Computed values

According to DFT (PBEsol), K3MoO3F3 (space group R3) has a calculated band-gap energy of 4.06 eV. At the CHGNet 0.3.0 (machine-learned potential) level, Al2 Mn5 (space group C2/m) (at 6 GPa) shows a V/N of 11.4 Å^3/atom. At the HSE06+D3 level, Cl1 H3 Sn1 (space group Cmc21) (at 4 GPa) shows a lattice parameter a of 6.985 Å, a b lattice parameter of 5.257 Å, a unit-cell parameter c of 7.935 Å, a mass per unit volume of 3.584 g/cc, an average nearest-neighbor distance ⟨d_NN⟩ of 1.833 Å and an average of the 3 shortest interatomic distances from the Sn site of 1.677 Å. At the BEEF-vdW level, C11b Cr2Al (space group I4/mmm) (+2% uniaxial strain along [100]) (remark: without LO-TO splitting) shows a highest phonon wavenumber at q = 0 (without LO–TO splitting) of 382 1/cm. According to PET-OMat-S (machine-learned potential), Al2 As1 B2 P3 (space group P3m1) (+4.5% shear strain between [0001] and [11-20]) has a lowest Γ-point phonon frequency excluding acoustic modes (imaginary reported as negative) of 61.15 1/cm. At the hybrid DFT (HSE06) level, ordered Hg0.2Zn0.8Te (space group R3m) shows an enthalpy of formation of -0.54 eV per atom. At the DFT (PBEsol) level, C5 Si4 Ti1 (space group Cm) shows a density of states N(E) averaged over approximately E_F ± 0.2 eV of 0.268 states/eV per atom. At the MACE-MPA-0 (machine-learned potential) level, Ag1 Ga1 Ni2 (space group P4/mmm) shows a C44 of 96.23 GPa, a VRH Poisson's ratio of 0.332, a polycrystalline longitudinal sound velocity of 4.915 km/s, a shear sound speed (polycrystalline) of 2.464 km/s and a Debye temperature from elastic constants of 347.5 K.